DFT results

Task: estimate the PBEsol result for tetragonal MgAl2S4 (No. 121).
Answer: directionally averaged hole effective mass (harmonic mean) 1.099 m0, Voigt–Reuss–Hill shear modulus 20.31 GPa, Young's modulus (Voigt–Reuss–Hill average) 52.80 GPa, C11 66.43 GPa, C12 53.12 GPa and C13 27.39 GPa

Q: What does r2SCAN give for the (010) surface of monoclinic AgMnO4 (No. 14) (8.3 Å film)?
A: The nearest-neighbor distance averaged over all atoms is 1.710 angstrom, the geometric slab thickness excluding atomic radii is 7.462 angstrom and the min. internuclear distance is 1.591 angstrom.

Q: What does rVV10+SOC give for the (001) surface of orthorhombic ThCrS3 (No. 62) (5.8 Å film) (remark: not the ground state)?
A: The N(E) within ~0.2 eV of E_F is 0.401 states/eV per atom, the largest atomic spin magnetic moment is 3.257 μ_B and the largest magnitude of the atomic orbital moment μ_L is 0.035 μ_B.

Task: estimate the MS-B86bl result for CsBeBr3 (C2/m).
Answer: calculated widest band gap in the vicinity of the Fermi level 5.671 eV and calculated E_LUMO − E_HOMO 5.671 eV

Task: estimate the HSE06 result for tetragonal MoSi (No. 129).
Answer: N(E) within ~0.4 eV of E_F 0.277 states/eV per atom

Q: What does r2SCAN give for V_Mo⁰ (site 1 of 5) in monoclinic Nb3Mo5CN7 (No. 6) (32-atom cell)?
A: The average outward breathing displacement of the defect's nearest neighbours is 0.078 angstrom and the largest displacement of a host atom is 0.232 angstrom.

Task: estimate the BLYP result for Se_S⁰ in monoclinic La4IrSe2S (No. 10) (32-atom cell).
Answer: N(E) within ~0.4 eV of E_F 0.707 states/eV per atom

Q: What does r2SCAN give for a (001) film of Au2Ag3Zn6 (about 10 Å thick (on the ordered crystal's own axes), with Pt for the outermost Au)?
A: The N(E) within ~0.2 eV of E_F is 0.315 states/eV per atom.

Q: What does r2SCAN+rVV10 give for the (110) surface of orthorhombic Cu2O3 (No. 43) (7.5 Å film)?
A: The calculated E_g is 0.00 eV.

Q: What does PBEsol give for W_Pt in A15 V3Pt (No. 223) (1 in 8)?
A: The N(E) within ~0.4 eV of E_F is 1.097 states/eV per atom.

Q: What does r2SCAN give for monoclinic Cd2Zn4S2Te3Se (No. 8)?
A: The V/N is 26.5 Å3/atom.

Task: estimate the r2SCAN result for V_N⁰ (site 6 of 6) in monoclinic Ga5AlN6 (No. 6) (24-atom cell).
Answer: average outward breathing displacement of the defect's nearest neighbours -0.063 angstrom and largest displacement of a host atom 0.097 angstrom

Q: What does HSE06+D3(BJ) give for an ultrathin sheet of orthorhombic VOBr2 (No. 71) (3 layers)?
A: The largest atomic spin magnetic moment is 0.903 μ_B.

Task: estimate the vdW-DF result for Si substituting for In in HfPdAgIn (F-43m) (1 in 8).
Answer: N(E) within ~0.4 eV of E_F 0.376 states/eV per atom

Q: What does vdW-DF give for the (10-10) surface of trigonal Sr2LaTe3 (No. 164) (11.9 Å film) (remark: doubtful: it includes the strain energy of another functional's geometry)?
A: The surface energy σ is 0.79 J m-2.

Task: estimate the r2SCAN result for Ru_Al in A15 V3Al (1 in 8).
Answer: N(E) within ~0.4 eV of E_F 1.193 states/eV per atom, DOS spin polarization near E_F -7.17 %, net spin magnetisation per cell 8.03 μ_B and largest atomic spin magnetic moment 0.316 μ_B

Q: What does PBEsol give for the (110) surface of tetragonal Ir3Co4Pt (No. 99) (7.5 Å film)?
A: The net magnetic moment μ is 0.84 Bohr magnetons per atom.

Task: estimate the r2SCAN result for tetragonal Ti2Co3Ni4Al5 (No. 99).
Answer: cell length a 2.816 angstrom and unit-cell parameter c 21.15 angstrom

Q: What does r2SCAN give for Sb substituting for Si (site 2 of 3) in Fe11Si5 (Pm-3m) (20% Sb)?
A: The cell length a is 5.726 angstrom, the average distance from the dopant site to its 8 nearest neighbors is 2.610 angstrom and the atomic volume change ΔΩ/Ω_0 is 10.67 %.

Task: estimate the PBEsol result for O_F (2-fold site) in monoclinic In2AlF6 (No. 12) (4.17% O).
Answer: N(E) within ~0.4 eV of E_F 0.027 states/eV per atom

Q: What does r2SCAN give for tetragonal Hf2As (No. 129)?
A: The cell length a is 3.877 angstrom, the unit-cell parameter c is 7.580 angstrom, the crystal density is 12.59 g/cm3, the nearest-neighbor distance averaged over all atoms is 2.747 angstrom and the mean separation ⟨d⟩ between hafnium and its 5 closest neighbors is 2.788 angstrom.

Q: What does PBEsol give for the (10-10) surface of Ga6P5As (P31m) (11.6 Å film)?
A: The VBM depth below vacuum is 5.33 eV.

Task: estimate the r2SCAN result for Fe_Mn (site 2 of 2) in triclinic Rb2Mn3O4 (No. 2) (1 in 12) (remark: not the ground state).
Answer: substitutional energy 1.15 eV

Task: estimate the LDA result for Te_Mg (12-fold site) in monoclinic MgB7 (No. 12) (1 in 8) (remark: doubtful: it includes the strain energy of another functional's geometry).
Answer: substitutional energy 7.99 eV